r²SCAN ΔSCF on r²SCAN+rVV10 geometries predicts that a surface Al atom (bonded to 5 O; 2.5 Å below the adsorbate-free surface's top heavy atom) beside intact adsorbed RuCp2 on bare amorphous Al2O3 (coverage 0.90 per nm²) (remark: its lab check passed, but had no case like this; one small patch, and a learned potential made the glass; its calibration, in a metal, may not carry over; a bond of the surface opens) has an Al 2p3/2 binding energy (referenced to the vacuum level of the adsorbate-free surface, calibrated to one measured line) of 80.18 eV. PBEsol ΔSCF on r²SCAN+rVV10 geometries predicts that an Al atom (in AlCl2; bonded to 2 Cl, and to 3 O of the surface) of the adsorbed product of the step O-H* + AlCl3 → O-AlCl2* + HCl on hydroxylated monoclinic ZrO2(001), with 7.5 bridging OH per nm² (coverage 0.93 per nm²) (remark: its lab check passed, but had no case like this; its calibration, in a metal, may not carry over; the product may have lower forms) has an Al 2p3/2 binding energy (referenced to the vacuum level of the adsorbate-free surface, calibrated to one measured line) of 78.92 eV.